Formula  Space group  Case  Method  Remark  Net spin on the atom (in its Voronoi cell) [electrons]
Hf1 O2  No. 29  pair made of a C substitutional on O and a Zr substitutional on Hf, charge -1, spin 1/2, on the O site with 4 Hf at a mean 2.18 Å, about C1 symmetry, nucleus: Hf with 6 O at 2.08 to 2.31 Å and 1 C at 2.22 Å, 2.22 Å from the atom with the most spin  r²SCAN on HSE06 geometries  this charge is never the stable one; the electron may be partly the host's own  0.040
4H-SiC  P63mc  Al on Si's site next to C on Si's site, 4H polytype, charge 0, spin 1/2, on the quasi-cubic site of Si and the quasi-cubic site of Si, about C1 symmetry, nucleus: Si with 4 C at 1.86 to 1.94 Å, 1.94 Å from the atom with the most spin  DD-PBE0 on HSE06 geometries  -  0.003